Calculated properties

| compound | symmetry | system | theory | remark | result |
|---|---|---|---|---|---|
| hexagonal La2O3 | P-3m1 | Al on La's site next to a vacancy of O, charge +1, spin 1/2, on the O site with 6 La at a mean 2.73 Å, about Cs symmetry, nucleus: La with 6 O at 2.34 to 2.70 Å, with the most spin | HSE06 | the isotropic part lacks core polarization | ¹³⁹La isotropic hyperfine coupling constant 233 MHz; anisotropic ¹³⁹La hyperfine coupling constant b (A∥ = a + 2b) 30.2 MHz |
| diffusion of the interstitial N in bulk C54 TiSi2 | - | - | RPBE+D4 | the same calculation in r2SCAN missed its lab check | migration energy 0.90 eV |
| alpha-Al2O3 | R-3c | Se_O defect, charge state +4, off-site Se (interstitial–vacancy-like), free-carrier scattering neglected, defect concentration 1×10²⁰ cm⁻³, directionally averaged | HSE06 (partly with r2SCAN force constants) + T-matrix and Boltzmann transport | the same calculation in r2SCAN missed its lab check on dopants that give free carriers; the defect's scattering is probably a little low | κL (300 K, defect IFC perturbation only) 24.4 W/(m·K) |
| gas-phase reaction AlMe2(StBu) → AlMe2(SH) + Me2C=CH2 | - | - | transition-state theory on r2SCAN-D4//PBE0-D3(BJ) | not checked against measurements | log10 of the first-order rate coefficient at the high-pressure limit, in s⁻¹, at 400 °C -0.8 |
| normal Si-O bond close to the Si(001)/Si4O5N2 interface | - | 1.4 Å into the amorphous Si4O5N2 from interface 1, total charge 0, reaction: among the atoms of Si-O + H2, a step that breaks H-H and forms Si-H and O-H | r2SCAN+rVV10 | one path at one site in one model; not checked against measurements | relative energy of the initial state (zero: separated neutral site and H2 gas molecule) -0.13 eV |
| non-crystalline In-Zn oxide of metal composition In:Zn = 1:1 | - | O atom (bonded to 2 In and 2 Zn at 1.93 to 2.26 Å), quenched, defect-free, sample ID 6 | LAK on r2SCAN geometries | such values missed their lab check; a learned potential made the glass | ¹⁷O C_Q 2.39 MHz |
| a-In–Ga–Zn–O with cation ratio In:Ga:Zn = 5:1:3 | - | O atom (bonded to 2 In and 2 Zn; 3.61 Å from the defect) at interstitial H (charge -1; as a hydroxyl; nearest metals Zn at 2.3 Å, Zn at 2.4 Å, In at 2.5 Å, Zn at 2.7 Å and Ga at 2.8 Å) | HSE06 on r2SCAN geometries | such values missed their lab check; a learned potential made the glass; the structure isn't a minimum in HSE06; it may ionize in a larger cell; metals trap two of the electrons, and in HSE06 such forms are almost never as stable as charge +1; includes a lasting rearrangement of the glass; the sign means little, as η is near 1 | ¹⁷O C_Q 2.79 MHz |
| the reaction CoCp(CO)2* + O* → Co(CO)2* + cyclo[CH(O)CHCHCHCH]* on Co(0001) | - | - | rev-vdW-DF2 | this method missed its lab check; the path may rise further; a lower path, on which other bonds change too, may exist; only an estimate, as no saddle converged | ΔE‡ from the separately adsorbed reactants 2.76 eV |
| a Si dangling bond (backed by three N) with added NH2 near the interface of Si3N4 on the polar faces of GaN | - | 5.1 Å into the amorphous Si3N4 from interface 2, the N face, (000-1), of GaN against Si3N4 | HSE06 | one site in one model; the site was built around H, so may be tight; a lower structure may be missing; not checked against measurements | ΔE_pass vs. N2 and H2 molecules, Fermi level at the GaN midgap (exothermic < 0) -2.70 eV; passivation energy using NH3, liberating 1/2 H2, negative when exothermic, with EF at gap centre of GaN -1.59 eV |
| wurtzite AlN | - | (Ca_Al–Li_Al) defect complex, charge 0, spin 1/2, about C1 symmetry, nucleus: N with 1 N at 1.39 Å, 2 Al at 1.99 to 2.01 Å, 1 Li at 2.04 Å and 1 Ca at 2.48 Å, with the most spin | DD-PBE0 on HSE06 geometries | the sign means little, as η is near 1 | CQ(¹⁴N) -3.89 MHz |
| amorphous Y2O3 | - | reaction Y-O + H2 → Y-H + H-O of one molecule with one Y-O bond, at one 2.32 Å bond picked for a low transition state, with the attacked Y bonded to 6 O, and the leaving O to 3 Y at angles of 96° and 131° to the bond | PBE0-D3(BJ) on r2SCAN+rVV10 geometries | the same calculation in r2SCAN+rVV10 missed its lab check on reaction energies; a learned potential made the glass; other bonds change too; the search is unsure in glasses with a metal | product-state energy with the free molecule plus empty glass as the zero of energy (negative = more stable) -0.02 eV |
| Ni on Si's site near the interface of pseudomorphic Si0.75Ge0.25 on Si(001) | - | Si0.75Ge0.25 side of interface 1, depth 2.1 Å, 4 Si first neighbours | HISS | one site in one model | (0/-1) charge transition level above the VBM of Si0.75Ge0.25 0.49 eV; (-1/-2) charge transition level above the VBM of Si0.75Ge0.25 0.89 eV |
| Ti2N | P4_2/mnm | vacancy-assisted zirconium migration, on the Ti sublattice, in a pair with one Ti vacancy | PBEsol on r2SCAN geometries | not checked against measurements | Eb(solute–vacancy), with Eb > 0 for attraction 0.18 eV |
| clean (110) surface of InAs | - | surface In atom (bonded to 3 As, and to O of the adsorbate; 0.6 Å below the adsorbate-free surface's top heavy atom; one of 2 alike) beside the adsorbed product of the step MoO2Cl2 → MoO2Cl* + Cl*, surface concentration Γ = 0.64 nm⁻² | r2SCAN+rVV10 | the product may have lower forms | d_min(In–As) 2.61 Å; d_max(In–As) 2.64 Å; In–O bond length to the adsorbate 2.42 Å |
| F-terminated Si0.5Ge0.5(100)-(2×1) with one F per dimer atom | - | etch step (*Ge)(*GeF)(*Si)SiF + H(g) → (*Ge)(*GeF)SiHF + *Si• (H• breaking the Si-Si back bond), at a site with one Si that starts bonded to F at 1.59, Si at 2.35, Ge at 2.39 and Ge at 2.47 Å, whose 2.35 Å bond breaks, 1.22 nm² cell | r2SCAN+rVV10 | one random arrangement of the alloy | d(Si–H) of the new bond in the product 1.48 Å |
| cubic GaAs | - | (Ga_As–N_As) defect complex, charge +1, spin 1/2, about C1 symmetry, nucleus: Ga with 1 N at 2.03 Å, 1 Ga at 2.46 Å and 2 As at 2.54 to 2.58 Å, 2.46 Å from the atom with the most spin | DD-PBE0 on HSE06 geometries | rough, as it's sensitive to the k-mesh; the isotropic part lacks core polarization | isotropic hf interaction constant a of ⁶⁹Ga 51.0 MHz; b(⁶⁹Ga) (axial hf term, A∥ = a + 2b) 13.7 MHz |